Calculated properties

Compound	Space group	System	Functional	Fractional four-phonon contribution to the inverse lifetime of heat-carrying phonons at 150 K from Boltzmann transport theory at the r2SCAN level [%]	κ-weighted median phonon MFP (r2SCAN, BTE, 150 K) [nm]
tetragonal AgCuHgGeTe4	#82	temperature: 150	r2SCAN+rVV10	15.7	181.9